We ran r2SCAN on r2SCAN+rVV10 geometries on a surface Zn atom (bonded to 4 O; 1.3 Å below the adsorbate-free surface's top heavy atom; one of 2 alike) beside intact adsorbed Cl2 on hydroxylated wurtzite ZnO(0001) surface with 5.6 OH per nm² in bridge sites (coverage 0.92 × 10¹⁴ cm⁻²) (remark: the slab has an unscreened polarization field; partly dissociated, with a bond stretched by over 18%; at best metastable, as a reacted form is lower; a bond of the surface opens) and found that its Bader charge on Zn in the ground state is 1.30 e and its atoms-in-molecules (AIM) charge on Zn with the core vacancy present and its charge counted is 1.87 e.